According to PBEsol, MgMnTe2 in #156 (remark: not the ground state) has a lowest Γ-point phonon frequency excluding acoustic modes (imaginary reported as negative) of 33.98 1/cm. At the PBEsol level, fluorite-type cobalt disilicide in #225 (+2.4% equibiaxial strain in (001)) shows a lowest Γ-point phonon frequency excluding acoustic modes (imaginary reported as negative) of 309.6 1/cm. According to MACE-MPA-0 (machine-learned potential), TaNb2MoCo8 in #160 has a lowest Γ-point phonon frequency excluding acoustic modes (imaginary reported as negative) of 52.81 1/cm. According to r2SCAN, L10 PdPt has a lowest Γ-point phonon frequency excluding acoustic modes (imaginary reported as negative) of 145.1 1/cm. At the r2SCAN level, BaAlPb in #187 shows a lowest Γ-point phonon frequency excluding acoustic modes (imaginary reported as negative) of -62.19 1/cm. According to PET-OMAD-S (machine-learned potential), SiSeH2 in #123 has a lowest Γ-point phonon frequency excluding acoustic modes (imaginary reported as negative) of 44.94 1/cm. According to rigid-ion Morse (force field), Cu2ScAlO4 in P-3m1 has a lowest Γ-point phonon frequency excluding acoustic modes (imaginary reported as negative) of -61.73 1/cm. According to PET-MAD-S 1.6 (machine-learned potential), Ti2SiGe in #47 has a lowest Γ-point phonon frequency excluding acoustic modes (imaginary reported as negative) of 98.53 1/cm.